First-principles data

r2SCAN+rVV10 predicts that Mg-Hf co-doped h-BN-like Al0.75Sc0.25N (4.17% Mg, 4.17% Hf of cation sites), constrained to be planar (unstressed, disorder represented by a single Al32Sc12Hf2Mg2N48 quasirandom cell) has an effective coordination number around Mg of 4.7, a mean interatomic distance from Mg to its bonded neighbors of 2.111 Å, an effective coordination number around N of 4.5 and a mean interatomic distance from N to its bonded neighbors of 2.010 Å.
r2SCAN+rVV10 predicts that monoclinic (P21/c) ZrO2 with Mg on 6.25% of the cation sites and Mo on 6.25% of the cation sites (stress-free, one quasi-random Zr28Mg2Mo2O64 cell) has an effective coordination number around Mg of 5.6, a mean interatomic distance from Mg to its bonded neighbors of 2.113 Å, an effective coordination number around Zr of 6.6, a mean interatomic distance from Zr to its bonded neighbors of 2.136 Å, an effective coordination number around Mo of 6.1 and a mean interatomic distance from Mo to its bonded neighbors of 1.960 Å.